Calculated properties

HISS predicts that Hf₃Ti₂S₅Se₅ (space group Cm) has a computed band-gap energy of 1.02 eV.

DFT-HSE06 predicts that CdYCu₄ (space group F4̄3m) has a computed band-gap energy of 0.00 eV.

DFT-HSE06 gives Ca₃Mg₂Cu₂P₄ (space group P3̄m1) a computed band-gap energy of 1.02 eV.

DD-r2SCANH gives InAl₃STe₅ (space group Cm) (external pressure of 1.5 GPa) a computed band-gap energy of 1.39 eV.

DFT-HSE06 gives FeWO₄Cl (space group Pmmn) (90-degree spiral spin configuration) a computed band-gap energy of 3.36 eV.

r2SCAN+rVV10 predicts that FeIrPdGa (space group F4̄3m) has a computed band-gap energy of 0.00 eV.

RS-DDH gives RbBrF₂ (space group R3̄m) a computed band-gap energy of 7.25 eV.

DFT-r2SCAN predicts that NaTaF₆ (space group R3̄m) has a computed band-gap energy of 6.80 eV.